Simulation summary

crystal & symmetry & system & functional & remark & result \\
\hline
orthorhombic Zn2CdCaS4 & Amm2, no. 38 & - & PBEsol & - & total (electronic + ionic) dielectric constant 9.0 \\
monoclinic PbSn2Ca3Te6 & C2/m, no. 12 & - & LDA & - & E_f -1.04 eV atom⁻¹ \\
tetragonal Zn2Pt4Mg2B & I4/mmm, no. 139 & - & PET-OMAD-S (machine-learned potential) & - & E_f -0.58 eV atom⁻¹ \\
rhombohedral AgYOS & R-3m, no. 166 & - & LDA & - & calculated minimum direct energy gap 0.871 eV \\
Y3LuCo4 & Cm & at 7.5 GPa & PBEsol & - & N(E) within ~0.2 eV of EF 0.788 states/eV per atom \\
rhombohedral RhLiNa2Cl6 & R3, no. 146 & +1.6% axial strain in the [0001] direction & MACE-MPA-0 (machine-learned potential) & - & volume per atom 25.2 Å³/atom \\
trigonal Cu2LaMgP2 & P-3m1, no. 164 & - & r²SCAN & - & N(E) within ~0.2 eV of EF 0.266 states/eV per atom; Voigt–Reuss–Hill shear modulus 39.47 GPa; isotropic Young's modulus in the Voigt–Reuss–Hill (VRH) scheme 103.6 GPa; stiffness matrix element C11 208.0 GPa; stiffness matrix element C12 65.74 GPa; stiffness matrix element C13 54.12 GPa \\
Sn3NO4F3 & R3 & at 10 GPa & HSE06 & - & lattice parameter along the a axis 10.36 Å; c 4.806 Å; crystal density 5.475 g/cm^3; mean nearest-neighbour (NN) spacing 1.768 Å; minimum first-shell coordination distance d_min of O 1.236 Å; maximum first-shell O–neighbour separation r_max 2.086 Å \\
rhombohedral ordered Rb0.5Na0.5Br & R-3m, no. 166 & - & PET-OMat-S (machine-learned potential) & without LO-TO splitting & highest phonon wavenumber at q = 0 (without LO–TO splitting) 141 cm⁻¹ \\
tetragonal HfNa2BrI5 & I4mm, no. 107 & - & r²SCAN & without LO-TO splitting & highest phonon wavenumber at q = 0 (without LO–TO splitting) 204 cm⁻¹ \\
CaAl2La & Fm-3m & - & HSE06 & - & volume per atom 26.5 Å³/atom \\
half-Heusler BiCoZr & - & -2% axial strain in the [110] direction & LDA & - & volume per atom 18.7 Å³/atom \\
tetragonal Al2CS & I-42d, no. 122 & - & PET-OMAD-S (machine-learned potential) & - & Voigt–Reuss–Hill shear modulus 65.52 GPa; isotropic Young's modulus in the Voigt–Reuss–Hill (VRH) scheme 164.7 GPa; stiffness matrix element C11 172.1 GPa; stiffness matrix element C12 78.19 GPa; stiffness matrix element C13 87.06 GPa; stiffness matrix element C33 166.2 GPa \\
monoclinic Ag2CuPd3O6 & P2/m, no. 10 & - & SevenNet-0 (machine-learned potential) & - & volume per atom 13.5 Å³/atom \\
white tin (Sn) & - & +2.4% (100) biaxial strain & HSEsol & - & N(E) within ~0.2 eV of EF 0.421 states/eV per atom; ⟨vF⟩ 14.04 10⁵ m/s \\
monoclinic Cr2FeS4 & C2/m, no. 12 & -1.6% (001) biaxial strain & OFR2 & - & N(E) within ~0.2 eV of EF 0.632 states/eV per atom \\